1. ScMg2Au3 intermetallic (P-3m1, No. 164), (10-14)-oriented surface: r2SCAN E_surf 1.04 J/m2